Computed values

BeCu₂I₄ (I-42m), Pt substituting for Cu, 1 in 10 / DFT (r2SCAN) / total magnetic moment per cell 1 μ_B / highest spin magnetic moment among all atomic sites 0.480 μ_B
SrV₄O₁₀ (P-1), Pd substituting for vanadium (site 2 of 4), 1 in 8 / r2SCAN+D3(BJ)-ATM / total magnetic moment per cell 3 μ_B / highest spin magnetic moment among all atomic sites 0.627 μ_B
B1 zinc monoxide, vanadium substituting for Zn, 6.25% V / BLYP / total magnetic moment per cell 2.926 μ_B / highest spin magnetic moment among all atomic sites 2.562 μ_B
alpha-strontium metasilicate, K substituting for Sr (site 2 of 2), 1 in 6 / DFT (PBEsol) / total magnetic moment per cell 1 μ_B / highest spin magnetic moment among all atomic sites 0.083 μ_B
MnPdTe (R3m), Fe substituting for Mn, 1 in 8 / hybrid DFT (HSE06) / total magnetic moment per cell 1.152 μ_B / highest spin magnetic moment among all atomic sites 4.432 μ_B
A15 Cr3Rh (Pm-3n), V substituting for Cr, 1 in 24 / DFT (PBEsol) (remark: doubtful) / total magnetic moment per cell 0.469 μ_B / highest spin magnetic moment among all atomic sites 0.390 μ_B
HgZn2Se3 (P3m1), Fe substituting for Zn (site 4 of 4), 1 in 12 / DFT (r2SCAN) (remark: doubtful: the moment doesn't fit the electron count, so bands are partly filled on this k-mesh) / total magnetic moment per cell 4.221 μ_B / highest spin magnetic moment among all atomic sites 3.509 μ_B
Fr₂LaAgBr₆ (Fm-3m), neutral interstitial Br, 40-atom cell / DFT (r2SCAN) / total magnetic moment per cell 1 μ_B / highest spin magnetic moment among all atomic sites 0.322 μ_B
CdSnPSb (I2₁2₁2₁), vanadium substituting for Sn, 1 in 8 / r2SCAN+rVV10 / total magnetic moment per cell 1.021 μ_B / highest spin magnetic moment among all atomic sites 1.549 μ_B
NaLiZnO₂ (P3m1), Cu substituting for Zn, 1 in 9 / PBEsol+SOC / total magnetic moment per cell 0.973 μ_B / highest spin magnetic moment among all atomic sites 0.510 μ_B / magnitude of the largest atomic orbital magnetic moment 0.028 μ_B
LaAlB₂O₆ (R-3), Ti substituting for La, 1 in 4 / DFT (LDA) / total magnetic moment per cell 1 μ_B / highest spin magnetic moment among all atomic sites 1.057 μ_B
Al₂MnWO₈ (Cmmm), Mg substituting for Al, 1 in 4 / r2SCAN+rVV10 / total magnetic moment per cell 5.003 μ_B / highest spin magnetic moment among all atomic sites 2.565 μ_B